{"formula": "MoSi2", "sg": "I4/mmm", "case": "dissolved Fe, rich limits set by the pure elements or spontaneous vacancies, ignoring other compounds", "xc": "optB86b-vdW on r2SCAN geometries", "remark": "not checked against measurements; may not be converged with the cell's size; this route is in doubt", "Mo-rich equilibrium activation enthalpy of interstitial diffusion, with its most stable site as the zero of energy [eV]": 4.39, "Si-rich equilibrium activation enthalpy of interstitial diffusion, with its most stable site as the zero of energy [eV]": 5.73}
{"formula": "amorphous GaZnO_x (Ga/Zn = 2/1)", "case": "Ga atom (bonded to 4 O; 3.70 Å from the defect) at interstitial H (charge -1; as a hydroxyl; nearest metals Ga at 2.4 Å, Zn at 2.5 Å, Zn at 3.1 Å, Ga at 3.1 Å and Zn at 3.2 Å)", "xc": "LAK on r2SCAN geometries", "remark": "such values missed their lab check; a learned potential made the glass; it may ionize in a larger cell; metals trap two of the electrons; the sign means little, as η is near 1", "⁷¹Ga C_Q [MHz]": -22.5}
{"formula": "clean (001) facet of β-Mo2N", "case": "etch step CF4(g) → CF3 (on 3 Mo) + F (on 1 Mo) (CF4 breaking its C-F bond), lateral cell area of 1.44 nm²", "xc": "r2SCAN+rVV10", "remark": "its electronic state is in doubt; r2SCAN+rVV10's magnetism here may be an artefact; the surface is metastable, as it has a lower form", "ZPE correction to the activation energy from the adsorbed state [eV]": -0.08, "zero-point vibrational energy correction to the TS energy, with separated reactants as the zero of energy [eV]": -0.06}
{"formula": "HCl-induced splitting of Ga(OH)2(H2O)-AsH2 (GaAs model cluster) at its Ga–As bond under aqueous conditions", "case": "3 additional explicit water molecules, 1 M preassociated etchant, incoming ligand binds to the metal first", "xc": "PBE0-D3(BJ)/SMD//B3LYP-D4", "remark": "this method missed its lab check; in ωB97M-V/SMD it lies below a neighboring minimum, so is no barrier from that side; includes the metal's uptake of water; the metal may hold too few waters", "relative Gibbs energy of TS3 (Ga-As scission, 25 °C, separated reactants = 0) [kJ/mol]": -13.3}